First-principles data

crystal & space group & system & functional & remark & result \\
\hline
interstitial O near SiO$_{2}$ on Si-strained Si$_{0.5}$Ge$_{0.5}$(001) & - & 0.1 Å into the Si$_{0.5}$Ge$_{0.5}$ from interface 1, 2 Si neighbours at charge 0, 2 Si at charge -2 & r²SCAN & one site in one model; shallow levels aren't counted & sole stable charge state within the Si$_{0.5}$Ge$_{0.5}$ band gap 0.00 e \\
3C-SiC & - & Au-for-Si substitution (AuSi), 3C polytype, charge -1, spin 1, about C3v symmetry, nucleus: C with 4 Si at 1.87 to 1.89 Å, 4.82 Å from the atom with the most spin, mean of 3 alike & DD-PBE0 on HSE06 geometries & the ground state is unsure & carbon-13 contact hyperfine coupling 2.85 MHz; anisotropic ¹³C HFC A$_{aniso}$ (A∥ = A$_{iso}$ + 2A_aniso) 1.08 MHz; net unpaired spin inside the atomic Voronoi polyhedron 0.018 electrons \\
S diffusion along the coincidence interface of Cu(111) with Si-terminated 3C-SiC(111) & - & matched at 13:9 surface cells, rotated by 13.9°, SiC strained by -1.4% and -1.4% & RPBE & the same calculation in r2SCAN missed its lab check; an idealized interface; may depend on the cell's width & migration energy of the S interstitial or interstitialcy along [$\bar{1}$01] 1.15 eV; migration energy of the S interstitial or interstitialcy along [1$\bar{2}$1] 1.15 eV \\
reaction Ru(CH3)Cp(CO)2(g) + 8 CH3CH(CH3)OH(g) → Ru(s) + 8 CH3C(CH3)O(g) + 2 CO(g) + 6 CH4(g) & - & - & ωB97M(2) with measured sublimation enthalpies & the same calculation in ωB97M-V missed its lab check & enthalpy of reaction at 298 K 0.13 eV \\
bare Si(100)-p(2×2) with asymmetric dimers & - & reaction AlCl3 → AlCl2* + Cl* (dissociative adsorption), A$_{cell}$ = 1.18 nm² & r2SCAN+rVV10 & the saddle may be that of another motion & ZPE correction to the activation energy relative to the adsorbed state -0.01 eV; ΔZPE‡ relative to the separated reactants 0.03 eV \\
ligand-exchange pathway from MoHCl$_{4}$ + BH$_{3}$ to MoH$_{2}$Cl$_{3}$ + BH$_{2}$Cl in the gas phase & - & - & PW6B95-D3(BJ)//ωB97X-D3(BJ) & not checked against measurements & 298 K reaction enthalpy -47.3 kJ mol⁻¹ \\
α-Al$_{2}$O$_{3}$ & No. 167 & Na-for-Al substitution (NaAl) & DD-RSH-CAM & the host's gap may be too wide & (0/-1) CTL above the VBM 2.56 eV \\
amorphous ternary oxide containing indium and gallium in a mole ratio of 1 to 2 & - & Ga atom (bonded to 6 O at 1.88 to 2.20 Å), quenched structure 7, no defects & LAK on r2SCAN geometries & such values missed their lab check; a learned potential made the glass & nuclear quadrupole coupling constant C_Q of ⁷¹Ga 14.9 MHz \\
amorphous Ga-Sn-Zn oxide (Ga:Sn:Zn = 1:2:4) & - & - & r²SCAN & a learned potential made the glass; not checked against measurements & fraction of 3-fold coordinated Zn atoms 1 %; fraction of 4-fold coordinated Zn atoms 71 %; fraction of 5-fold coordinated Zn atoms 27 %; fraction of 6-fold coordinated Zn atoms 1 % \\
InF$_{3}$(01$\bar{1}$2) surface & - & ligand transfer F* + HBr → Br* + HF, which hands Br to a top In atom (originally bonded to 6 F), 1.17 nm² slab cell & ωB97M-V//r2SCAN+rVV10 & r2SCAN+rVV10 missed its lab check on barriers; a more strongly bound state lies off this path & E$_{a}$,overall (largest rise from any state to a later one, incl. desorption) 0.53 eV \\
α-cristobalite SiO2(101) with 4.9 single silanols per nm² & - & reaction B-O-H* + Ti(OMe)4 → B-O-Ti(OMe)3* + MeOH (next cycle's ligand exchange; following O-H* + BCl3 → O-BCl2* + HCl and then O-BCl2* + H2O → O-BCl(OH)* + HCl and then O-BCl(OH)* + H2O → O-B(OH)2* + HCl; the grafted B is bonded to one O of the surface), 1.63 nm² cell & RPBE//r2SCAN+rVV10 & not checked against measurements & pre-reaction adsorption energy (negative = energetically favorable) 0.24 eV; net energy change from isolated reactants to isolated products 0.37 eV; reaction energy ΔE$_{r}$ before product desorption, referenced to the separated reactants 0.58 eV; energy cost of releasing the product molecule from the surface into the gas phase -0.20 eV \\
(10$\bar{1}$0) surface of AlN with one OH group bonded to each outermost aluminum and one hydrogen atom to each outermost nitrogen & - & band of the antisymmetric C-H stretch of CH3 bonded to N (the higher in wavenumber of 2 such; 5 modes per cell) at the reacting site after the step O-H* + Hf(NMe2)4 → O-Hf(NMe2)3* + HNMe2, 0.9 nm² per periodic cell & r2SCAN+rVV10 & not checked against measurements; noisy force constants; the product may have lower forms & per-cell infrared absorption intensity for light polarized normal to the surface 22 km/mol \\